Simulation summary

1. Au4PdSr (#187): optB86b-vdW density of states within about 0.2 eV of the Fermi energy 0.271 states/eV per atom
2. famatinite In0.25Ga0.75As, under an applied pressure of 3 GPa: HSE06 hybrid DFT lowest Γ-point phonon frequency excluding acoustic modes (imaginary reported as negative) 68.32 cm-1
3. Pb3GeSe4 (#123): PET-OMat-S (machine-learned potential) C44 13.29 GPa, ν_VRH 0.289, polycrystalline longitudinal elastic wave velocity vl 3.305 km s⁻¹, S-wave velocity of the polycrystalline material 1.801 km s⁻¹, Debye temperature ΘD from the average sound velocity 195.9 K
4. RuMgAs (#129): DFT (PBEsol) cell volume per atom 16.9 A^3/atom
5. Ga2ZnLa (#166): DFT (PBEsol) (ρλ)_avg over directions 18.59 10⁻¹⁶ Ω m², resistivity–mean free path product in the basal plane 18.89 10⁻¹⁶ Ω m², ρλ product along [001] 18.04 10⁻¹⁶ Ω m², ν_VRH 0.252, polycrystalline longitudinal elastic wave velocity vl 4.394 km s⁻¹, S-wave velocity of the polycrystalline material 2.529 km s⁻¹
6. Sn2Hf (#63): HISS density of states within about 0.2 eV of the Fermi energy 0.280 states/eV per atom
7. SnZn2SiN4 (#82): DFT (PBEsol) bulk modulus B 176 GPa
8. Cs3AuCl2 (I4/mmm): WC computed bandgap energy 2.73 eV
9. In4NAs3 (#8): DFT (PBEsol) cell volume per atom 24.4 A^3/atom
10. Ni2InF8 (C2/m): vdW-DF-cx (remark: not the ground state; doubtful: it includes the strain energy of another functional's geometry) enthalpy of formation -1.93 eV/atom
11. CO2 (C2), -3% biaxial strain in the (001) plane: DD-r²SCANH computed bandgap energy 12.51 eV
12. ZnNiBa (#194): r2SCAN meta-GGA enthalpy of formation -0.07 eV/atom